First-principles data

With PET-OMat-S (machine-learned potential), we obtain for KHBr2 (#166) a lowest optical phonon frequency at Γ (imaginary shown as negative) of 50.60 1/cm.
Calculations on In2GaAl2As5 (R3m) (at 1 GPa) with r2SCAN meta-GGA yield a lowest optical phonon frequency at Γ (imaginary shown as negative) of 36.55 1/cm.